RbNa (Pm-3m)
functional: rSCAN
remark: doubtful: it includes the strain energy of another functional's geometry
energy of mixing from Rb and Na in the Im-3m structure: 31.73 meV/atom